Simulation summary

Si-O scission by OH⁻(aq) in SiH(CH3)2-OSiH3 (silylated oxide/low-k cluster model), 3 additional explicit water molecules, 1 M etchant, associative mechanism | PBE0-D3(BJ)/SMD//B3LYP-D4 (remark: this method missed its lab check) | Gibbs free energy barrier at 25 °C (largest rise from the reactants or any preceding minimum): 60.2 kJ/mol | common logarithm of the transition-state theory (TST) rate per bond per second in 1 molar etchant at 25 °C: 2.3
3C-SiC (F-43m), Mn atom occupying a Si lattice site, 3C polytype, charge +1, spin 1, about Td symmetry, nucleus: C with 4 Si at 1.88 to 1.89 Å, 4.75 Å from the atom with the most spin, mean of 12 alike | HSE06 (remark: may be spin-contaminated) | ¹³C hyperfine A-tensor eigenvalue closest to zero: -0.11 MHz | intermediate-magnitude principal value of the ¹³C hyperfine tensor: -0.18 MHz | largest-magnitude principal component of the carbon-13 HFC tensor: -1.60 MHz | core spin-polarisation contribution to the ¹³C Fermi contact term: 0.78 MHz